Computed values

[DFT (LDA)] CoIrSc4 in P4/mmm, no. 123: net spin moment = 0.06 μB/atom
[r2SCAN+D3(BJ)] C14H22CuN4 in P-1, no. 2, pressurized to 1 GPa: net spin moment = 0.02 μB/atom
[DFT (r2SCAN)] Ba2N4PV in P4mm, no. 99: net spin moment = 0.13 μB/atom
[MS-PBEl] HfNbVTe6 in P3m1: net spin moment = 0.18 μB/atom
[DFT (LDA)] Cl6KNiRh in P-31c, no. 163: net spin moment = 0.22 μB/atom
[DFT-PBEsol] Co2GaHf2Pt2Zn in P-4m2, no. 115, pressurized to 4.5 GPa: net spin moment = 0.26 μB/atom
[DFT-PBEsol] MnNiZn6 in I4/mmm, at 3 GPa: net spin moment = 0.00 μB/atom
[MS2] Au2CeSi2 in I4/mmm, no. 139: net spin moment = 0.20 μB/atom
[rev-vdW-DF2] HfSe3TeV in Pm, no. 6, FM: net spin moment = 0.20 μB/atom
[HLE17] Ca2LaRuO6 in P-1: net spin moment = 0.30 μB/atom
[TASK] Co7Cr in P4/mmm, no. 123, under biaxial strain of +3% in the (001) plane, other dimensions fixed: net spin moment = 2.02 μB/atom
[WC] FeNi5 in Pmmm, +3.38% shear strain between [001] and [010]: net spin moment = 0.94 μB/atom
[hybrid DFT (HSE06)] Cs2NaVI6 in P-3m1, +3% shear strain between [1-100] and [0001]: net spin moment = 0.20 μB/atom
[DFT (LDA)] AlCoIr in F-43m, no. 216: net spin moment = 0.70 μB/atom
[DFT (r2SCAN)] Na4Cr3NiO8 in P2/m: net spin moment = 0.62 μB/atom
[HISS] CoMnSn in I4mm, no. 107: net spin moment = 2.00 μB/atom; vs experiment: CoMnSn (Ni2In type, P63/mmc): saturation moment per atom 0.7 μB